Computed values

- LaPd₂CuGa₂ (Cmmm, #65): DFT-r2SCAN reflectance (450 nm) 45 %, reflectance (550 nm) 53 %, reflectance (633 nm) 58 %, reflectance (650 nm) 59 %
- Nd3Cu3Sb4 (I-43d): DFT-r2SCAN electrons per atom (filled shells, Sb 5p) 3.8, band centre from the valence band top (filled shells, Sb 5p) -2.64 eV
- CaMgTe₂ (R-3m, #166): r2SCAN+rVV10 bulk over shear modulus 1.63, longitudinal sound speed 4.28 km/s, transverse sound speed 2.49 km/s, mean sound speed 2.76 km/s, Debye temperature 268 K, minimum lattice thermal conductivity 0.55 W/(m K)
- ZrPtZn₂ (F-43m, #216): DFT-r2SCAN bulk modulus 150 GPa
- C₈H₁₆N₂O₁₂Se₂V₂ (P-1, #2): r2SCAN+rVV10 shear modulus 11.5 GPa, Young's modulus 30.1 GPa, Poisson ratio 0.31, density 2.41 g/cm³, hydrostatic bulk modulus 23.3 GPa, universal anisotropy index 3.3
- Ca₃Pd₇Ga₂ (R-3m, #166): DFT-r2SCAN interband ε2 (3 eV) 9.1, interband ε2 (5 eV) 5.1
- Mg₄NbPd₅ (P4/mmm, #123): DFT-r2SCAN colour CIELAB (L*) 84, colour CIELAB (a*) 0.00, colour CIELAB (b*) 10, colour CIELAB (C*) 10
- Cs₂Cu₂ThSe₄ (C2/m, #12): r2SCAN+rVV10 hole mass (along b) 0.41 m_e, hole mass (along a) 2.5 m_e
- BaSr₂CoF₈ (P2/m, #10): DFT-HSE06 calculated least direct gap 5.54 eV
- MoCrSi₄ (P4/mmm, #123): DFT-r2SCAN mean Bader basin volume (Mo) 14.0 Å³, mean Bader basin volume (Cr) 10.3 Å³, mean Bader basin volume (Si) 12.7 Å³
- Na₄TcO₅ (P-1, #2): DFT-r2SCAN energy above hull 0.0 meV/atom, cohesive energy 4.25 eV/atom, density 3.83 g/cm³
- Zr₂WRu₅B₂ (P4/mbm, #127): DFT-r2SCAN electrons per atom (filled shells, B 2p) 2.5, band centre from the Fermi level (filled shells, B 2p) -4.40 eV